First-principles data

Calculations on Rb3MoBr6 (R-3c) with r2SCAN+rVV10 yield a net magnetic moment μ of 0.00 μB/atom.